AuAg4 in I4/mmm, (110) surface, 4.1 Å film by LDA => electronic DOS in a window of about ±0.2 eV centered on the Fermi energy 0.353 states/eV per atom
Co<sub>4</sub>IrNb in F-43m, no. 216, Mn on the Co site, 1 out of 16 by PET-OMat-S (machine-learned potential) => ΔE<sub>sub</sub> -0.02 eV
Sn<sub>4</sub>Pt<sub>2</sub>Mn(10-11) in R-3m, no. 166, 11.1 Å thick film by LDA (remark: doubtful) => spin polarization P close to the Fermi level -22.22 %
Hg<sub>4</sub>AuAg<sub>3</sub>S<sub>4</sub> in P-1, no. 2 by PBEsol (remark: doubtful: it relaxed to a cell whose proportions differ from the given one's by over 8%) => longitudinal wave speed c<sub>L</sub> in a polycrystal 2.126 km s⁻¹, S-wave velocity of the polycrystalline material 0.836 km s⁻¹, Debye temperature from elastic wave velocities 99.37 K
Pb7S6Te in R-3m, Bi substituting for Pb (site 1 of 4), 4.76% Bi by r2SCAN (remark: doubtful) => lattice constant c 73.41 angstrom
Sn<sub>6</sub>CuAu<sub>3</sub>Pd<sub>2</sub>(110) in C2/m, no. 12, 4.1 Å thick film by r2SCAN => surface formation energy 0.71 J/m2
ZnAg<sub>4</sub>Pd<sub>5</sub>(110) in P4/mmm, no. 123, 8.0 Å thick film by r2SCAN (remark: doubtful) => electronic DOS in a window of about ±0.2 eV centered on the Fermi energy 0.361 states/eV per atom
MgCdZn2O4 in Pmm2, neutral Zn vacancy, 32-atom cell, from the pure elements by vdW-DF-cx (remark: doubtful: it includes the strain energy of another functional's geometry) => defect formation enthalpy ΔH<sub>f</sub> 6.24 eV
Tl<sub>2</sub>NaKO<sub>2</sub> in Cm, no. 8, Zn on the Tl site (site 1 of 2), 1 out of 12 by PBEsol => theoretical largest E<sub>g</sub> near the Fermi energy 1.012 eV, theoretical energy separation between the highest filled and lowest empty states 0.000 eV
Ni<sub>4</sub>CeB in P6/mmm, no. 191, neutral B vacancy, 36-atom supercell by r²SCAN+rVV10 => electronic DOS in a window of about ±0.4 eV centered on the Fermi energy 1.165 states/eV per atom
Zr2TiS6, neutral S vacancy (next to 2 Ti and 1 Zr) in a sheet, 27-atom cell, from the pure elements by r2SCAN => defect formation enthalpy ΔH<sub>f</sub> 2.11 eV
In<sub>4</sub>PdIrBa<sub>2</sub> in Amm2, no. 38 by r2SCAN => cell volume per atom 26.7 Å³/atom
Ir<sub>3</sub>Zr<sub>2</sub>Mg in P4/mmm, no. 123, Pt on the Ir site (next to 6 Ir, 4 Mg and 4 Zr), 1 out of 12 by HSEsol => electronic DOS in a window of about ±0.4 eV centered on the Fermi energy 0.380 states/eV per atom
GaPdY<sub>2</sub> in Fm-3m, no. 225, neutral antisite Pd on the Y sublattice, 32-atom host supercell, chemical potentials taken from the elemental phases by mBEEF (remark: doubtful: it includes the strain energy of another functional's geometry) => defect formation enthalpy ΔH<sub>f</sub> 1.03 eV
manganese monoxide in R-3m, no. 166, Ag on the Mn site, doped at 1 in 14, biaxially strained by -3.6% in the (0001) plane by LDA => total spin moment m<sub>s</sub> of the cell 4 μ_B, max. atomic spin moment m<sub>s</sub> 4.569 μ_B
Ag<sub>2</sub>GeS<sub>2</sub>Se in Cmc2<sub>1</sub>, no. 36 by HSE06 => unit cell dimension a 12.01 angstrom, b lattice parameter 7.147 angstrom, lattice constant c 6.650 angstrom, crystallographic density D<sub>x</sub> 5.020 g/cm³, ⟨d<sub>NN</sub>⟩ 2.338 angstrom, average distance d<sub>avg</sub> from Se to the 4 nearest atoms 2.588 angstrom
TaZrHf<sub>3</sub>S<sub>10</sub> in P3m1, no. 156, neutral S vacancy (site 5 of 10), 45-atom supercell by HSE06+D3(BJ) => electronic DOS in a window of about ±0.4 eV centered on the Fermi energy 0.279 states/eV per atom
Y3Fe4Si4 in I-43m by PBEsol => electronic DOS in a window of about ±0.4 eV centered on the Fermi energy 0.860 states/eV per atom
Ti3SnC in C2/m by r2SCAN => unit cell dimension a 8.388 angstrom, b lattice parameter 8.387 angstrom, lattice constant c 4.306 angstrom
Zr7NbNi in Fmm2 by HSE06 => heat of formation 0.14 eV per atom
V4InC2Sb in P-6m2, (11-20) surface, 6.1 Å film by HISS => electronic DOS in a window of about ±0.2 eV centered on the Fermi energy 0.364 states/eV per atom
GaCo<sub>2</sub>Y<sub>2</sub> in P4/mbm, no. 127, neutral Ga vacancy, 30-atom host supercell, chemical potentials taken from the elemental phases by HSE06 (remark: doubtful: it includes the strain energy of another functional's geometry) => defect formation enthalpy ΔH<sub>f</sub> 2.15 eV
AgPd<sub>4</sub>Sc<sub>3</sub> in R-3m, no. 166, La on the Sc site (8-fold site), 1 out of 12 by r²SCAN+SOC => electronic DOS in a window of about ±0.4 eV centered on the Fermi energy 0.554 states/eV per atom
Ni<sub>5</sub>CuPt<sub>4</sub>Ir<sub>4</sub> in P-1, no. 2 by PBEsol => net magnetization 0.03 μ_B/atom
VMoSi, (10-10) film, about 12 Å thick (on the ordered crystal's own axes), with Hf for the outermost V by r2SCAN => electronic DOS in a window of about ±0.2 eV centered on the Fermi energy 0.542 states/eV per atom
AlZn<sub>5</sub>Sr<sub>6</sub>(010) in Cmmm, no. 65, 16.2 Å thick film by OFR2 => vacuum work function 2.79 eV
HgCdZn<sub>2</sub>Te<sub>2</sub>Se<sub>2</sub> in C2, no. 5 by r2SCAN => theoretical bandgap energy 0.86 eV
Sn<sub>2</sub>GeSiO<sub>8</sub> in P2/m, no. 10 by PBEsol => heat of formation -1.91 eV per atom
LaYb3S6 in P21/m, As substituting for S (site 1 of 6), 1 in 24 by mBEEF (remark: doubtful: it includes the strain energy of another functional's geometry) => ΔE<sub>sub</sub> 9.45 eV
SnPb<sub>2</sub>S<sub>3</sub>, (100)-oriented film, approx. thickness: 8 Å, orientation: {110} (parent cubic basis), substitution: Zn for outermost Pb by HISS+SOC => IP 5.48 eV
Ni<sub>2</sub>Nb(001) in I4/mmm, no. 139, 11.7 Å thick film by MS1 (remark: doubtful: the average over energy may be far from the value at the Fermi level itself, and can even change the other way) => electronic DOS in a window of about ±0.2 eV centered on the Fermi energy 0.717 states/eV per atom
palladium(II) selenite, H on the O site (3-fold site) in a sheet, 1 out of 18 by HSE06 (remark: doubtful: it relaxed to a cell whose proportions differ from the given one's by over 8%) => IP 5.77 eV